Relaxed structures from a DFT study of the aqueous cleavage of the Si-O bond of Si(CH=CH2)(CH3)2-OSiH3 (a cluster model of a silylated oxide or low-k film) by HF with H3O⁺; 3 further explicit waters, its parts already together

They can include metastable forms and fragments. Learned potentials proposed many of the starting structures.

The reactants' complex (4 C, 1 F, 22 H, 5 O and 2 Si atoms, charge +1, singlet), relaxed in B3LYP-D4 in a continuum of water:
34
pbc="F F F"
C -2.369 -0.446 0.616
C -1.747 0.676 1.017
Si 0.03 0.769 1.563
C 0.141 1.309 3.34
C 1.027 1.854 0.437
O 0.656 -0.799 1.438
Si 0.796 -2.054 2.525
F 2.566 0.178 -2.412
O -0.654 -2.086 -2.312
O 1.406 -1.603 -0.98
O 0.828 1.541 -3.281
O -1.498 0.502 -2.4
H -3.426 -0.457 0.323
H -1.846 -1.407 0.561
H -2.336 1.604 1.049
H -0.296 2.316 3.448
H 1.189 1.355 3.677
H -0.414 0.63 4.009
H 2.083 1.882 0.749
H 0.632 2.884 0.465
H 0.978 1.499 -0.603
H 1.866 -1.755 3.504
H 1.141 -3.259 1.739
H -0.489 -2.25 3.234
H 0.525 -1.836 -1.516
H -1.291 -2.636 -1.829
H -1.081 -1.197 -2.405
H -1.697 0.655 -1.457
H 1.892 -0.887 -1.494
H 1.141 -1.239 -0.083
H 1.791 0.79 -2.821
H 0.806 1.507 -4.252
H -0.053 1.193 -2.97
H -2.298 0.769 -2.881

The products' complex (4 C, 1 F, 22 H, 5 O and 2 Si atoms, charge +1, singlet), relaxed in B3LYP-D4 in a continuum of water:
34
pbc="F F F"
C -1.203 -2.374 0.667
C -0.656 -2.44 -0.56
Si 0.97 -1.666 -1.017
C 1.737 -0.737 0.387
C 2.101 -2.883 -1.838
O -0.657 2.135 1.847
Si -0.935 1.248 3.223
F 0.623 -0.533 -2.185
O 0.485 2.198 -1.755
O -2.968 -0.026 -0.922
O -1.765 2.183 -0.467
O 1.639 2.795 0.739
H -0.732 -1.812 1.481
H -2.143 -2.881 0.913
H -1.18 -3.03 -1.326
H 2.631 -0.191 0.044
H 2.044 -1.433 1.185
H 1.031 -0.011 0.816
H 2.389 -3.671 -1.123
H 3.019 -2.389 -2.195
H 1.605 -3.364 -2.697
H -0.054 0.056 3.267
H -2.355 0.836 3.165
H -0.694 2.074 4.432
H 0.588 2.756 -2.542
H -3.181 -0.15 -1.862
H -0.929 2.222 -1.046
H -1.42 2.144 0.494
H -2.377 -0.768 -0.693
H 0.274 2.37 1.544
H 0.633 1.277 -2.049
H -2.245 1.294 -0.669
H 2.354 2.168 0.928
H 1.371 2.603 -0.187
